DFT results

At the r2SCAN+rVV10 level, amorphous SiO2-doped SnO2 (23 mol% SiO2) (remark: a learned potential made the glass) shows a density of 5.482 g/cm³, a Young's modulus of 102.780 GPa, a mean coordination of the cations of 5.384, a mean bond length of 1.989 Å and a formation energy of -1.963 eV/atom.
At the r2SCAN level, amorphous Ni82P18 alloy (remark: a learned potential made the glass) shows a density of 8.281 g/cm³, a mean coordination of 11.837, a mean bond length of 2.456 Å and a formation energy of -0.206 eV/atom.
At the r2SCAN+rVV10 level, a-SiO2-SrO (molar ratio 70:30) (remark: a learned potential made the glass) shows a density of 3.057 g/cm³, a Young's modulus of 63.014 GPa, a mean coordination of the cations of 4.785, a mean bond length of 2.023 Å and a formation energy of -3.110 eV/atom.
According to a learned potential, a-MgO-SiO2 (molar ratio 61:39) has a density of 2.744 g/cm³, a number density of 82.263 atoms/nm³ and a mean coordination of the cations of 4.519.
At the r2SCAN+rVV10 level, a-Al2O3-B2O3-SiO2-CaO (molar ratio 52.5:16.9:18.6:11.9) (remark: a learned potential made the glass) shows a density of 2.851 g/cm³, a Young's modulus of 111.704 GPa, a mean coordination of the cations of 4.308, a mean bond length of 1.787 Å and a formation energy of -3.066 eV/atom.
According to r2SCAN+rVV10, a-ZrO2-HfO2-La2O3-TiO2 (molar ratio 40:28.6:14.3:17.1) (remark: a learned potential made the glass) has a density of 6.40 g/cm³.
At the r2SCAN+rVV10 level, amorphous In60Sn24Si16 oxide (remark: a learned potential made the glass) shows a density of 6.099 g/cm³, a Young's modulus of 101.174 GPa, a mean coordination of the cations of 5.405, a mean bond length of 2.070 Å and a formation energy of -1.969 eV/atom.
At the a learned potential level, amorphous Ge23Sb15Se43.4S18.6 shows a density of 4.177 g/cm³, a number density of 33.445 atoms/nm³ and a mean coordination of 2.664.
According to r2SCAN+rVV10, amorphous P13Se87 (remark: a learned potential made the glass) has a density of 4.01 g/cm³.
According to r2SCAN+rVV10, a-ZnO-GeO2-TeO2 (molar ratio 18:5:77) (remark: a learned potential made the glass) has a density of 5.45 g/cm³.
At the r2SCAN+rVV10 level, a-In2O3-Ga2O3-ZnO (29.2 mol% In2O3 and 24.6 mol% Ga2O3, balance ZnO) (remark: a learned potential made the glass) shows a density of 6.082 g/cm³, a Young's modulus of 104.243 GPa, a mean coordination of the cations of 4.864, a mean bond length of 2.033 Å and a formation energy of -1.794 eV/atom.
At the r2SCAN+rVV10 level, a-Se76Si15Sn9 (remark: a learned potential made the glass) shows a density of 4.082 g/cm³, a Young's modulus of 14.272 GPa, a mean coordination of 2.500, a mean bond length of 2.391 Å and a formation energy of -0.240 eV/atom.